Compound, Symmetry, System, observed, Method, Result
Li8SnAs, No. 164, ISPIN = 1, -, PBE, theoretical density 2.42 g/cm³; cohesive energy of the solid 2.31 eV/atom; DOS at E_F 0.15 per eV per atom
zinc blende gallium nitride, No. 216, -, "density = 6.095 g/cm³ (zincblende); GaN (wurtzite, P63mc): cohesive energy = 4.48 eV per atom", r2SCAN, theoretical density 6.11 g/cm³; energy relative to competing phases 7 meV/atom; cohesive energy of the solid 4.46 eV/atom
Rb2LiVO4, No. 36, -, -, r2SCAN, theoretical density 3.61 g/cm³; energy relative to competing phases -21 meV/atom; cohesive energy of the solid 4.83 eV/atom
BaYMn2O5, No. 129, -, -, r2SCAN+U, theoretical density 5.86 g/cm³; energy relative to competing phases -9 meV/atom; DOS at E_F 0.07 per eV per atom
ScCoC2, No. 129, -, -, r2SCAN, theoretical density 5.31 g/cm³; energy relative to competing phases 9 meV/atom; cohesive energy of the solid 6.34 eV/atom; DOS at E_F 0.11 per eV per atom
SrScAlO4, No. 62, -, -, r2SCAN, theoretical density 3.77 g/cm³; energy relative to competing phases 33 meV/atom; cohesive energy of the solid 6.42 eV/atom
In2ZrBr6, No. 128, -, -, PBE, theoretical density 4.24 g/cm³; energy relative to competing phases -19 meV/atom; cohesive energy of the solid 3.24 eV/atom
Lu3O3(BO3), P21/m, -, -, PBE, theoretical density 8.05 g/cm³; energy relative to competing phases 44 meV/atom; cohesive energy of the solid 6.99 eV/atom